Relaxed structures from a DFT study of Ta(CH3OH)(CH3O)4N adsorbed on N-terminated ε-TaN(10-11)

They can include metastable forms and reference structures, such as a clean host or a free molecule. Learned potentials proposed many of the starting structures, and made any amorphous part.

A slab (C5H16N85O5Ta85), relaxed in rev-vdW-DF2 with the first 98 atoms held:
196
Lattice="14.9646 0 0 -5.2147 13.088 0 0 0 27.5" pbc="T T F"
N 11.251 1.442 6
N 1.955 3.312 6
N 7.623 5.182 6
N -1.673 7.051 6
N 3.996 8.921 6
N 9.664 10.791 6
N 0.368 12.661 6
Ta 7.607 0.112 6.553
Ta 13.276 1.981 6.553
Ta 3.98 3.851 6.553
Ta 9.648 5.721 6.553
Ta 0.352 7.59 6.553
Ta 6.02 9.46 6.553
Ta -3.276 11.33 6.553
N 3.023 0.073 6.961
Ta 1.599 1.541 6.961
N 8.692 1.943 6.961
Ta 7.267 3.411 6.961
N -0.604 3.812 6.961
Ta -2.029 5.281 6.961
N 5.064 5.682 6.961
Ta 3.64 7.15 6.961
N 10.732 7.552 6.961
Ta 9.308 9.02 6.961
N 1.436 9.422 6.961
Ta 0.012 10.89 6.961
N 7.105 11.291 6.961
Ta 5.68 12.76 6.961
Ta 4.886 1.101 7.369
Ta 10.555 2.971 7.369
Ta 1.259 4.841 7.369
Ta 6.927 6.711 7.369
Ta -2.369 8.58 7.369
Ta 3.3 10.45 7.369
Ta 8.968 12.32 7.369
N -0.182 1.239 7.922
N 5.487 3.109 7.922
N 11.155 4.979 7.922
N 1.859 6.848 7.922
N 7.527 8.718 7.922
N -1.769 10.588 7.922
N 3.9 12.457 7.922
N 6.716 0.673 8.447
N 12.385 2.542 8.447
N 3.089 4.412 8.447
N 8.757 6.282 8.447
N -0.539 8.151 8.447
N 5.129 10.021 8.447
N -4.167 11.891 8.447
Ta 8.741 1.212 9
Ta -0.555 3.081 9
Ta 5.113 4.951 9
Ta 10.782 6.821 9
Ta 1.486 8.69 9
Ta 7.154 10.56 9
Ta -2.142 12.43 9
Ta 12.029 0.772 9.408
N 4.157 1.173 9.408
Ta 2.733 2.641 9.408
N 9.826 3.043 9.408
Ta 8.401 4.511 9.408
N 0.529 4.912 9.408
Ta -0.895 6.381 9.408
N 6.198 6.782 9.408
Ta 4.773 8.251 9.408
N -3.098 8.652 9.408
Ta 10.442 10.12 9.408
N 2.57 10.521 9.408
Ta 1.146 11.99 9.408
N 8.239 12.391 9.408
Ta 0.352 0.332 9.816
Ta 6.02 2.201 9.816
Ta 11.689 4.071 9.816
Ta 2.393 5.941 9.816
Ta 8.061 7.811 9.816
Ta -1.235 9.68 9.816
Ta 4.433 11.55 9.816
N 10.248 0.469 10.369
N 0.952 2.339 10.369
N 6.62 4.209 10.369
N 12.289 6.078 10.369
N 2.993 7.948 10.369
N 8.661 9.818 10.369
N -0.635 11.688 10.369
N 7.85 1.772 10.894
N -1.446 3.642 10.894
N 4.223 5.512 10.894
N 9.891 7.382 10.894
N 0.595 9.251 10.894
N 6.263 11.121 10.894
N -3.033 12.991 10.894
Ta 4.206 0.442 11.447
Ta 9.875 2.312 11.447
Ta 0.579 4.181 11.447
Ta 6.247 6.051 11.447
Ta -3.049 7.921 11.447
Ta 2.619 9.79 11.447
Ta 8.288 11.66 11.447
Ta 3.878 3.741 11.842
Ta 9.558 5.603 11.842
Ta 0.246 7.477 11.844
Ta -3.366 11.215 11.848
Ta 7.51 -0.001 11.853
N 14.584 0.394 11.855
Ta 13.176 1.867 11.852
N 5.294 2.275 11.856
N 10.966 4.128 11.853
N 1.669 6.015 11.855
N 7.328 7.876 11.859
Ta 5.911 9.344 11.871
N -1.957 9.742 11.857
N 3.708 11.613 11.853
Ta 1.479 1.424 12.26
Ta 7.163 3.315 12.272
Ta 12.829 5.163 12.259
Ta 3.534 7.054 12.29
Ta 9.202 8.915 12.252
Ta -0.1 10.778 12.265
Ta 5.566 12.647 12.264
N 11.39 1.571 12.795
N 2.091 3.436 12.781
N 7.78 5.317 12.813
N -1.537 7.18 12.792
N 4.123 9.041 12.828
N 9.815 10.936 12.783
N 0.505 12.794 12.791
N 3.3 0.962 13.328
N -0.317 4.699 13.329
N 11.022 8.462 13.319
N 1.712 10.315 13.333
N 7.377 12.167 13.338
N 8.975 2.848 13.376
N 5.329 6.547 13.408
Ta 5.371 1.602 13.917
Ta 11.058 3.462 13.931
Ta 1.743 5.351 13.927
Ta 7.461 7.188 13.945
Ta -1.886 9.083 13.933
Ta 3.788 10.942 13.922
Ta 9.455 12.824 13.93
Ta 10.666 6.643 14.223
Ta 8.555 1.029 14.266
N 0.746 1.548 14.323
Ta -0.745 2.907 14.273
N 6.429 3.395 14.285
N 12.133 5.253 14.322
N 2.756 7.176 14.294
Ta 1.274 8.518 14.255
N 8.502 9.064 14.274
Ta 6.96 10.383 14.267
N -0.827 10.902 14.325
Ta -2.321 12.253 14.269
N 4.842 12.773 14.314
Ta 4.949 4.754 14.4
Ta 11.952 0.73 14.596
Ta 2.615 2.6 14.584
Ta -0.979 6.344 14.591
Ta 10.365 10.102 14.587
Ta 1.063 11.963 14.592
Ta 8.311 4.465 14.707
Ta 4.688 8.152 14.765
N 8.979 6.344 15.104
N 5.192 10.084 15.126
N 6.801 0.696 15.158
N 12.472 2.555 15.165
N 3.064 4.404 15.153
N -0.464 8.17 15.166
N -4.079 11.919 15.158
N 6.536 7.742 15.66
O 5.232 4.581 16.561
H 5.944 2.63 16.743
O 4.459 7.146 16.667
O 7.831 4.549 16.752
Ta 6.435 6.227 16.786
H 2.406 7.317 16.907
H 4.258 2.914 17.292
C 5.277 3.338 17.257
H 3.098 5.739 17.373
C 3.268 6.827 17.383
H 9.457 7.792 17.379
H 8.092 8.949 17.408
H 9.287 3.356 17.615
H 9.625 5.12 17.676
C 8.839 4.351 17.756
C 8.57 8.114 17.95
O 7.659 7.035 18.091
H 5.649 3.495 18.279
H 3.362 7.201 18.414
H 8.373 4.411 18.753
O 5.788 5.805 19.035
H 8.886 8.45 18.951
H 4.035 4.816 19.413
H 6.481 6.38 19.429
C 4.798 5.363 19.976
H 4.33 6.22 20.481
H 5.254 4.691 20.718

A slab (C5H16N85O5Ta85), relaxed in rev-vdW-DF2 with the first 98 atoms held:
196
Lattice="14.9646 0 0 -5.2147 13.088 0 0 0 27.5" pbc="T T F"
N 11.251 1.442 6
N 1.955 3.312 6
N 7.623 5.182 6
N -1.673 7.051 6
N 3.996 8.921 6
N 9.664 10.791 6
N 0.368 12.661 6
Ta 7.607 0.112 6.553
Ta 13.276 1.981 6.553
Ta 3.98 3.851 6.553
Ta 9.648 5.721 6.553
Ta 0.352 7.59 6.553
Ta 6.02 9.46 6.553
Ta -3.276 11.33 6.553
N 3.023 0.073 6.961
Ta 1.599 1.541 6.961
N 8.692 1.943 6.961
Ta 7.267 3.411 6.961
N -0.604 3.812 6.961
Ta -2.029 5.281 6.961
N 5.064 5.682 6.961
Ta 3.64 7.15 6.961
N 10.732 7.552 6.961
Ta 9.308 9.02 6.961
N 1.436 9.422 6.961
Ta 0.012 10.89 6.961
N 7.105 11.291 6.961
Ta 5.68 12.76 6.961
Ta 4.886 1.101 7.369
Ta 10.555 2.971 7.369
Ta 1.259 4.841 7.369
Ta 6.927 6.711 7.369
Ta -2.369 8.58 7.369
Ta 3.3 10.45 7.369
Ta 8.968 12.32 7.369
N -0.182 1.239 7.922
N 5.487 3.109 7.922
N 11.155 4.979 7.922
N 1.859 6.848 7.922
N 7.527 8.718 7.922
N -1.769 10.588 7.922
N 3.9 12.457 7.922
N 6.716 0.673 8.447
N 12.385 2.542 8.447
N 3.089 4.412 8.447
N 8.757 6.282 8.447
N -0.539 8.151 8.447
N 5.129 10.021 8.447
N -4.167 11.891 8.447
Ta 8.741 1.212 9
Ta -0.555 3.081 9
Ta 5.113 4.951 9
Ta 10.782 6.821 9
Ta 1.486 8.69 9
Ta 7.154 10.56 9
Ta -2.142 12.43 9
Ta 12.029 0.772 9.408
N 4.157 1.173 9.408
Ta 2.733 2.641 9.408
N 9.826 3.043 9.408
Ta 8.401 4.511 9.408
N 0.529 4.912 9.408
Ta -0.895 6.381 9.408
N 6.198 6.782 9.408
Ta 4.773 8.251 9.408
N -3.098 8.652 9.408
Ta 10.442 10.12 9.408
N 2.57 10.521 9.408
Ta 1.146 11.99 9.408
N 8.239 12.391 9.408
Ta 0.352 0.332 9.816
Ta 6.02 2.201 9.816
Ta 11.689 4.071 9.816
Ta 2.393 5.941 9.816
Ta 8.061 7.811 9.816
Ta -1.235 9.68 9.816
Ta 4.433 11.55 9.816
N 10.248 0.469 10.369
N 0.952 2.339 10.369
N 6.62 4.209 10.369
N 12.289 6.078 10.369
N 2.993 7.948 10.369
N 8.661 9.818 10.369
N -0.635 11.688 10.369
N 7.85 1.772 10.894
N -1.446 3.642 10.894
N 4.223 5.512 10.894
N 9.891 7.382 10.894
N 0.595 9.251 10.894
N 6.263 11.121 10.894
N -3.033 12.991 10.894
Ta 4.206 0.442 11.447
Ta 9.875 2.312 11.447
Ta 0.579 4.181 11.447
Ta 6.247 6.051 11.447
Ta -3.049 7.921 11.447
Ta 2.619 9.79 11.447
Ta 8.288 11.66 11.447
N 14.59 0.398 11.849
Ta 9.542 5.609 11.839
Ta 5.925 9.345 11.847
N -1.971 9.751 11.847
Ta 13.174 1.868 11.851
N 5.295 2.261 11.86
Ta 3.886 3.735 11.851
N 10.96 4.145 11.856
N 1.668 6.005 11.852
Ta 0.254 7.481 11.862
N 7.344 7.881 11.857
Ta -3.384 11.219 11.86
N 3.703 11.612 11.859
Ta 2.292 13.083 11.854
Ta 1.484 1.438 12.261
Ta 7.152 3.295 12.266
Ta 12.83 5.185 12.267
Ta 3.534 7.037 12.261
Ta 9.203 8.916 12.288
Ta -0.1 10.779 12.256
Ta 5.563 12.647 12.267
N 11.386 1.572 12.795
N 2.099 3.449 12.791
N 7.763 5.309 12.79
N -1.528 7.194 12.805
N 4.139 9.052 12.787
N 9.795 10.92 12.807
N 0.509 12.796 12.797
N 3.298 0.97 13.324
N 8.973 2.823 13.335
N -0.315 4.706 13.35
N 5.351 6.57 13.336
N 1.718 10.305 13.342
N 7.378 12.181 13.334
N 11.013 8.393 13.41
Ta 5.378 1.596 13.938
Ta 11.045 3.482 13.926
Ta 1.769 5.341 13.922
Ta 7.431 7.212 13.937
Ta -1.886 9.071 13.91
Ta 3.779 10.941 13.935
Ta 9.451 12.829 13.914
Ta 8.552 1.026 14.273
N 0.761 1.567 14.312
Ta -0.746 2.899 14.261
N 6.429 3.412 14.325
Ta 4.939 4.773 14.268
N 12.126 5.267 14.304
N 2.814 7.156 14.317
Ta 1.327 8.508 14.259
N 8.465 9.043 14.326
Ta 6.961 10.386 14.262
N -0.842 10.91 14.258
Ta -2.326 12.284 14.25
N 4.835 12.767 14.323
Ta 10.646 6.626 14.479
Ta 11.946 0.743 14.595
Ta 2.658 2.613 14.595
Ta 8.311 4.473 14.589
Ta 4.688 8.222 14.591
Ta 1.039 11.939 14.626
Ta -0.951 6.282 14.661
Ta 10.359 10.067 14.69
N -4.085 11.996 15.128
N 6.802 0.676 15.162
N 12.466 2.562 15.155
N 3.186 4.439 15.153
N 8.755 6.277 15.177
N -0.424 8.223 15.242
N 5.218 10.044 15.162
N -2.965 9.455 15.711
O 11.02 7.04 16.456
H 0.854 10.529 16.48
O -1.273 6.266 16.706
H 9.307 10.25 16.722
Ta -1.874 8.328 16.803
H 12.293 4.737 17.019
H -4.669 12.285 16.984
H -0.499 11.623 17.095
C 0.121 10.738 17.339
H 9.203 7.339 17.445
C -1.792 5.183 17.503
H -1.002 4.422 17.592
H 9.872 5.69 17.563
C 10.134 6.76 17.552
O -0.649 9.622 17.597
C 9.66 10.629 17.74
O 9.752 12.024 17.767
H 10.6 10.11 17.989
H 0.765 10.977 18.202
H 8.86 10.312 18.426
H -2.06 5.572 18.494
H 10.64 7.028 18.486
O -2.518 8.157 18.615
C -2.132 8.516 19.92
H -1.396 9.337 19.889
H -1.679 7.654 20.44
H -3.017 8.842 20.491

A slab (C5H16N85O5Ta85), relaxed in rev-vdW-DF2 with the first 98 atoms held:
196
Lattice="14.9646 0 0 -5.2147 13.088 0 0 0 27.5" pbc="T T F"
N 11.251 1.442 6
N 1.955 3.312 6
N 7.623 5.182 6
N -1.673 7.051 6
N 3.996 8.921 6
N 9.664 10.791 6
N 0.368 12.661 6
Ta 7.607 0.112 6.553
Ta 13.276 1.981 6.553
Ta 3.98 3.851 6.553
Ta 9.648 5.721 6.553
Ta 0.352 7.59 6.553
Ta 6.02 9.46 6.553
Ta -3.276 11.33 6.553
N 3.023 0.073 6.961
Ta 1.599 1.541 6.961
N 8.692 1.943 6.961
Ta 7.267 3.411 6.961
N -0.604 3.812 6.961
Ta -2.029 5.281 6.961
N 5.064 5.682 6.961
Ta 3.64 7.15 6.961
N 10.732 7.552 6.961
Ta 9.308 9.02 6.961
N 1.436 9.422 6.961
Ta 0.012 10.89 6.961
N 7.105 11.291 6.961
Ta 5.68 12.76 6.961
Ta 4.886 1.101 7.369
Ta 10.555 2.971 7.369
Ta 1.259 4.841 7.369
Ta 6.927 6.711 7.369
Ta -2.369 8.58 7.369
Ta 3.3 10.45 7.369
Ta 8.968 12.32 7.369
N -0.182 1.239 7.922
N 5.487 3.109 7.922
N 11.155 4.979 7.922
N 1.859 6.848 7.922
N 7.527 8.718 7.922
N -1.769 10.588 7.922
N 3.9 12.457 7.922
N 6.716 0.673 8.447
N 12.385 2.542 8.447
N 3.089 4.412 8.447
N 8.757 6.282 8.447
N -0.539 8.151 8.447
N 5.129 10.021 8.447
N -4.167 11.891 8.447
Ta 8.741 1.212 9
Ta -0.555 3.081 9
Ta 5.113 4.951 9
Ta 10.782 6.821 9
Ta 1.486 8.69 9
Ta 7.154 10.56 9
Ta -2.142 12.43 9
Ta 12.029 0.772 9.408
N 4.157 1.173 9.408
Ta 2.733 2.641 9.408
N 9.826 3.043 9.408
Ta 8.401 4.511 9.408
N 0.529 4.912 9.408
Ta -0.895 6.381 9.408
N 6.198 6.782 9.408
Ta 4.773 8.251 9.408
N -3.098 8.652 9.408
Ta 10.442 10.12 9.408
N 2.57 10.521 9.408
Ta 1.146 11.99 9.408
N 8.239 12.391 9.408
Ta 0.352 0.332 9.816
Ta 6.02 2.201 9.816
Ta 11.689 4.071 9.816
Ta 2.393 5.941 9.816
Ta 8.061 7.811 9.816
Ta -1.235 9.68 9.816
Ta 4.433 11.55 9.816
N 10.248 0.469 10.369
N 0.952 2.339 10.369
N 6.62 4.209 10.369
N 12.289 6.078 10.369
N 2.993 7.948 10.369
N 8.661 9.818 10.369
N -0.635 11.688 10.369
N 7.85 1.772 10.894
N -1.446 3.642 10.894
N 4.223 5.512 10.894
N 9.891 7.382 10.894
N 0.595 9.251 10.894
N 6.263 11.121 10.894
N -3.033 12.991 10.894
Ta 4.206 0.442 11.447
Ta 9.875 2.312 11.447
Ta 0.579 4.181 11.447
Ta 6.247 6.051 11.447
Ta -3.049 7.921 11.447
Ta 2.619 9.79 11.447
Ta 8.288 11.66 11.447
Ta 3.876 3.742 11.845
Ta 0.256 7.475 11.849
N 14.594 0.391 11.86
Ta 13.184 1.865 11.851
N 5.291 2.276 11.859
N 10.962 4.138 11.852
Ta 9.548 5.614 11.865
N 1.674 6.011 11.859
N 7.328 7.875 11.854
Ta 5.915 9.346 11.857
N -1.967 9.743 11.86
Ta -3.378 11.213 11.854
N 3.707 11.617 11.851
Ta 2.291 13.085 11.85
Ta 1.487 1.428 12.269
Ta 7.16 3.314 12.262
Ta 12.828 5.172 12.264
Ta 3.531 7.045 12.28
Ta 9.192 8.9 12.261
Ta -0.107 10.776 12.268
Ta 5.567 12.656 12.261
N 11.398 1.581 12.79
N 2.098 3.446 12.797
N 7.762 5.322 12.798
N -1.529 7.184 12.789
N 4.123 9.055 12.79
N 9.803 10.921 12.799
N 0.503 12.79 12.794
N 3.306 0.957 13.338
N 8.985 2.83 13.346
N -0.318 4.703 13.339
N 11.01 8.425 13.349
N 1.713 10.31 13.337
N 7.382 12.192 13.321
N 5.338 6.51 13.378
Ta 5.376 1.613 13.927
Ta 11.069 3.477 13.919
Ta 1.769 5.347 13.944
Ta 7.401 7.177 13.932
Ta -1.891 9.071 13.935
Ta 3.792 10.954 13.918
Ta 9.46 12.816 13.938
Ta 6.979 10.413 14.243
Ta 8.551 1.02 14.254
N 0.767 1.545 14.329
Ta -0.723 2.904 14.269
N 6.456 3.397 14.297
N 12.095 5.307 14.319
Ta 10.587 6.639 14.287
N 2.806 7.182 14.334
Ta 1.294 8.514 14.269
N 8.452 9.022 14.268
N -0.836 10.897 14.322
Ta -2.334 12.246 14.274
N 4.847 12.781 14.31
Ta 4.993 4.771 14.492
Ta 11.956 0.747 14.593
Ta 2.651 2.614 14.594
Ta 8.351 4.402 14.648
Ta -0.979 6.353 14.593
Ta 10.332 10.069 14.621
Ta 1.063 11.956 14.591
Ta 4.721 8.195 14.655
N 5.23 10.106 15.116
N 6.798 0.688 15.151
N 12.485 2.574 15.151
N 3.109 4.421 15.197
N -0.453 8.176 15.164
N -4.084 11.895 15.161
N 8.828 6.337 15.307
N 6.266 7.471 15.683
O 8.097 4.268 16.637
O 5.453 5.088 16.556
H 9.815 8.884 16.652
Ta 7.356 6.328 16.899
H 6.874 2.62 17.038
H 8.248 9.747 17.001
H 8.627 2.406 17.334
C 7.782 3.107 17.42
H 4.671 3.359 17.449
C 8.969 9.011 17.405
C 4.742 4.444 17.63
H 4.809 7.236 17.611
H 5.728 9.381 17.649
H 3.719 4.847 17.692
O 8.387 7.785 17.668
O 5.519 7.376 18.266
H 9.438 9.42 18.317
H 7.651 3.423 18.462
H 5.283 4.622 18.568
C 5.584 8.789 18.566
O 7.458 5.603 18.713
H 4.66 9.102 19.075
H 6.437 8.922 19.239
C 7.436 6.131 20.012
H 7.996 7.084 20.051
H 6.405 6.313 20.359
H 7.918 5.417 20.702

A slab (C5H16N85O5Ta85), relaxed in rev-vdW-DF2 with the first 98 atoms held:
196
Lattice="14.9646 0 0 -5.2147 13.088 0 0 0 27.5" pbc="T T F"
N 11.251 1.442 6
N 1.955 3.312 6
N 7.623 5.182 6
N -1.673 7.051 6
N 3.996 8.921 6
N 9.664 10.791 6
N 0.368 12.661 6
Ta 7.607 0.112 6.553
Ta 13.276 1.981 6.553
Ta 3.98 3.851 6.553
Ta 9.648 5.721 6.553
Ta 0.352 7.59 6.553
Ta 6.02 9.46 6.553
Ta -3.276 11.33 6.553
N 3.023 0.073 6.961
Ta 1.599 1.541 6.961
N 8.692 1.943 6.961
Ta 7.267 3.411 6.961
N -0.604 3.812 6.961
Ta -2.029 5.281 6.961
N 5.064 5.682 6.961
Ta 3.64 7.15 6.961
N 10.732 7.552 6.961
Ta 9.308 9.02 6.961
N 1.436 9.422 6.961
Ta 0.012 10.89 6.961
N 7.105 11.291 6.961
Ta 5.68 12.76 6.961
Ta 4.886 1.101 7.369
Ta 10.555 2.971 7.369
Ta 1.259 4.841 7.369
Ta 6.927 6.711 7.369
Ta -2.369 8.58 7.369
Ta 3.3 10.45 7.369
Ta 8.968 12.32 7.369
N -0.182 1.239 7.922
N 5.487 3.109 7.922
N 11.155 4.979 7.922
N 1.859 6.848 7.922
N 7.527 8.718 7.922
N -1.769 10.588 7.922
N 3.9 12.457 7.922
N 6.716 0.673 8.447
N 12.385 2.542 8.447
N 3.089 4.412 8.447
N 8.757 6.282 8.447
N -0.539 8.151 8.447
N 5.129 10.021 8.447
N -4.167 11.891 8.447
Ta 8.741 1.212 9
Ta -0.555 3.081 9
Ta 5.113 4.951 9
Ta 10.782 6.821 9
Ta 1.486 8.69 9
Ta 7.154 10.56 9
Ta -2.142 12.43 9
Ta 12.029 0.772 9.408
N 4.157 1.173 9.408
Ta 2.733 2.641 9.408
N 9.826 3.043 9.408
Ta 8.401 4.511 9.408
N 0.529 4.912 9.408
Ta -0.895 6.381 9.408
N 6.198 6.782 9.408
Ta 4.773 8.251 9.408
N -3.098 8.652 9.408
Ta 10.442 10.12 9.408
N 2.57 10.521 9.408
Ta 1.146 11.99 9.408
N 8.239 12.391 9.408
Ta 0.352 0.332 9.816
Ta 6.02 2.201 9.816
Ta 11.689 4.071 9.816
Ta 2.393 5.941 9.816
Ta 8.061 7.811 9.816
Ta -1.235 9.68 9.816
Ta 4.433 11.55 9.816
N 10.248 0.469 10.369
N 0.952 2.339 10.369
N 6.62 4.209 10.369
N 12.289 6.078 10.369
N 2.993 7.948 10.369
N 8.661 9.818 10.369
N -0.635 11.688 10.369
N 7.85 1.772 10.894
N -1.446 3.642 10.894
N 4.223 5.512 10.894
N 9.891 7.382 10.894
N 0.595 9.251 10.894
N 6.263 11.121 10.894
N -3.033 12.991 10.894
Ta 4.206 0.442 11.447
Ta 9.875 2.312 11.447
Ta 0.579 4.181 11.447
Ta 6.247 6.051 11.447
Ta -3.049 7.921 11.447
Ta 2.619 9.79 11.447
Ta 8.288 11.66 11.447
Ta 9.549 5.61 11.843
Ta 0.263 7.474 11.845
Ta 5.914 9.347 11.842
Ta 2.302 13.084 11.848
N 14.591 0.394 11.854
Ta 13.178 1.869 11.854
N 5.288 2.264 11.855
Ta 3.879 3.736 11.853
N 10.963 4.144 11.858
N 1.671 5.996 11.852
N 7.338 7.886 11.852
N -1.97 9.747 11.857
Ta -3.385 11.215 11.871
N 3.711 11.612 11.857
Ta 1.484 1.429 12.264
Ta 7.147 3.293 12.259
Ta 12.832 5.185 12.273
Ta 3.532 7.032 12.258
Ta 9.205 8.924 12.291
Ta -0.096 10.784 12.254
Ta 5.568 12.648 12.266
N 11.388 1.576 12.793
N 2.094 3.441 12.796
N 7.759 5.305 12.779
N -1.513 7.19 12.813
N 4.131 9.05 12.791
N 9.792 10.91 12.829
N 0.518 12.805 12.784
N 3.295 0.95 13.337
N 8.967 2.832 13.329
N 5.349 6.569 13.327
N 1.727 10.334 13.318
N 7.382 12.184 13.334
N -0.321 4.72 13.374
N 10.996 8.408 13.413
Ta 5.373 1.605 13.93
Ta 11.04 3.474 13.926
Ta 1.762 5.329 13.929
Ta 7.405 7.224 13.921
Ta -1.848 9.06 13.938
Ta 3.782 10.951 13.933
Ta 9.461 12.809 13.924
Ta 1.382 8.514 14.214
Ta 8.562 1.035 14.269
N 0.76 1.554 14.313
Ta -0.742 2.901 14.265
N 6.414 3.416 14.322
Ta 4.922 4.776 14.272
N 12.105 5.263 14.293
N 2.838 7.121 14.321
N 8.423 9.046 14.294
Ta 6.943 10.388 14.256
N -0.796 10.929 14.28
Ta -2.332 12.255 14.267
N 4.841 12.771 14.325
Ta 10.614 6.617 14.424
Ta 11.947 0.744 14.594
Ta 2.653 2.599 14.597
Ta 8.279 4.466 14.581
Ta 4.689 8.215 14.591
Ta 1.065 11.973 14.59
Ta -0.993 6.329 14.698
Ta 10.36 10.012 14.776
N 8.712 6.277 15.139
N -0.312 8.223 15.125
N -4.096 11.948 15.126
N 6.805 0.7 15.157
N 12.47 2.564 15.161
N 3.176 4.424 15.163
N 5.205 10.04 15.166
N -2.764 9.563 15.677
O 10.813 6.488 16.586
H -0.521 8.831 16.581
O -1.515 6.43 16.734
O 10.082 9.123 16.686
H 8.275 8.089 16.836
Ta -2.93 8.089 16.857
H 12.587 4.554 17.117
H 10.228 4.644 17.329
C 8.866 8.845 17.378
H 9.038 5.968 17.546
O -0.982 8.925 17.513
H 8.277 9.773 17.462
H -0.674 4.766 17.63
C -1.657 5.259 17.558
C 10.107 5.714 17.566
H 0.405 7.454 18.058
H 9.104 8.472 18.386
C -0.132 8.307 18.498
H -1.99 5.56 18.564
H 10.524 5.933 18.559
O 11.685 8.171 18.767
H 0.586 9.056 18.862
H 10.866 10.049 19.158
H -0.761 7.958 19.327
C -3.431 9.297 19.615
H -2.455 9.778 19.799
H 11.108 8.975 20.578
